r2SCAN run on In₂La₃Sr (Pmm2, No. 25) finished: ΔEf = -0.49 eV atom⁻¹
r2SCAN run on NNiSr (Pnma, No. 62) finished: ΔEf = -0.65 eV atom⁻¹